Calculations on AgGaSnSe₄ (space group No. 82) with r²SCAN+rVV10 yield a D_calc of 5.48 g/cm³ and a crystal binding energy relative to isolated atoms of 3.40 eV atom⁻¹. When AgGaSnSe4 (tetragonal) is measured, the density is 5.419 g/cm³ (calculated from X-ray cell).
With r²SCAN, we obtain for Mn₇Pd₆Ge₅ (space group No. 189) a D_calc of 8.28 g/cm³, a signed distance to the hull of all other phases (positive above) of 40 meV atom⁻¹, a crystal binding energy relative to isolated atoms of 4.07 eV atom⁻¹ and a total DOS at the Fermi energy of 0.33 per eV per atom.
With GGA-PBE, we obtain for SrBiO₂Br (space group No. 107) a D_calc of 6.13 g/cm³, a signed distance to the hull of all other phases (positive above) of 43 meV atom⁻¹ and a crystal binding energy relative to isolated atoms of 4.25 eV atom⁻¹.
Calculations on TaCoP (space group No. 62) with GGA-PBEsol yield a D_calc of 12.14 g/cm³ and a total DOS at the Fermi energy of 0.69 per eV per atom.
With r²SCAN, we obtain for MnBO₃ (space group No. 15) a D_calc of 4.18 g/cm³ and a crystal binding energy relative to isolated atoms of 5.91 eV atom⁻¹.
Calculations on GaTaO₄ (space group No. 12) with r²SCAN+rVV10 yield a D_calc of 7.05 g/cm³, a signed distance to the hull of all other phases (positive above) of 33 meV atom⁻¹ and a crystal binding energy relative to isolated atoms of 6.51 eV atom⁻¹.
With r²SCAN, we obtain for Ti4BeSi3 (space group I4/mcm) a D_calc of 4.16 g/cm³, a signed distance to the hull of all other phases (positive above) of 113 meV atom⁻¹, a crystal binding energy relative to isolated atoms of 5.19 eV atom⁻¹ and a total DOS at the Fermi energy of 0.62 per eV per atom.
With r²SCAN, we obtain for Ca₂Ir₂AsP (space group No. 4) a D_calc of 7.64 g/cm³, a signed distance to the hull of all other phases (positive above) of 13 meV atom⁻¹, a crystal binding energy relative to isolated atoms of 5.11 eV atom⁻¹ and a total DOS at the Fermi energy of 0.20 per eV per atom.